{"formula": "hafnium zirconate", "sg": "Pc", "case": "Ti_Hf-F_O associate, polar orthorhombic phase, Hf and Zr in alternate (001) planes, charge -1, spin 1, on the O site with 2 Hf and 1 Zr at a mean 2.11 Å, about C1 symmetry, nucleus: Hf with 7 O at 2.06 to 2.22 Å, 3.38 Å from the atom with the most spin", "xc": "HSE06", "remark": "hardly checked against measurements for such a metal; the isotropic part lacks core polarization", "isotropic ¹⁷⁷Hf hyperfine coupling a [MHz]": 4.72, "axial ¹⁷⁷Hf hyperfine coupling b (A∥ = a + 2b) [MHz]": -0.15}